Simulation summary

crystal & symmetry & case & functional & result \\
\hline
(100) CdAlSbTe surface & Pmn2$_{1}$ & against: water & r2SCAN+rVV10 & semilocal IP 5.26 eV; electron affinity χ from a semilocal functional 3.81 eV \\
LuMgGaS4 & Imma & - & HSE06 hybrid DFT & calculated bandgap energy 1.9 eV \\